{"formula": "wurtz-stannite Li2CdSiS4", "xc": "r²SCAN", "electronic permittivity": 4.35, "lowest optical vibration at Γ [cm⁻¹]": 52, "highest vibration at Γ, with the longitudinal shift [cm⁻¹]": 565, "mean frequency of the polar vibrations [cm⁻¹]": 154}
{"formula": "TaMoS4", "sg": "No. 156", "xc": "r²SCAN, for the best-conducting or the mean polarisation", "photon energy at which transitions between bands give an ε2 of 1 for the best-conducting or the mean polarisation [eV]": 0.83, "energy of the lowest plasmon for the best-conducting or the mean polarisation [eV]": 0.85}
{"formula": "Ba2OTe", "sg": "No. 129", "xc": "r²SCAN", "formation energy [eV per atom]": -2.49}
{"formula": "PtSnSe", "sg": "No. 146", "xc": "r²SCAN", "remark": "without LO-TO splitting", "highest zone-center phonon [cm⁻¹]": 216}
{"formula": "Th2N2S", "sg": "No. 164", "xc": "r²SCAN", "density [g/cm³]": 8.96, "energy above competing phases [meV/atom]": -290, "cohesive energy [eV/atom]": 7.16, "experiment": "density = 9.04 g/cm³ (Ce2O2S type, X-ray density, X-ray diffraction)"}
{"formula": "Hf2SnN4", "sg": "Fd-3m", "xc": "HSE", "formation energy [eV per atom]": -1.08}
{"formula": "KAcO2", "sg": "No. 194", "xc": "r²SCAN", "density [g/cm³]": 6.09, "energy above competing phases [meV/atom]": 14, "cohesive energy [eV/atom]": 5.28}
{"formula": "Na3YCl6", "sg": "R-3", "xc": "r²SCAN, of the electrons alone, at long wavelengths", "birefringence": 0.035, "refractive index": 1.600}